| Crystal | Symmetry | Case | Method | Volume [Å³ per atom] |
|---|---|---|---|---|
| V4WCN4 | P3m1 | - | PET-OMat-S (machine-learned potential) | 9.1 |
| Zr3P2S3 | P-62m | -0.5% uniaxial strain along [0001] | PBE | 19.9 |
| WMoN2 | P3m1 | - | r2SCAN | 10.1 |
| Ti4Si3Ge | Cmmm | - | PET-OMat-S (machine-learned potential) | 15.1 |
| Y2AuAgSb4 | P-4m2 | - | PET-OMat-S (machine-learned potential) | 24.5 |
| NiAgCu2 | P2 | - | MACE-MPA-0 (machine-learned potential) | 13.3 |
| HfZrO4 | P-421m | - | PBE | 12.8 |
| HfSi3O8 | P-4m2 | at 12 GPa | CHGNet 0.3.0 (machine-learned potential) | 9.6 |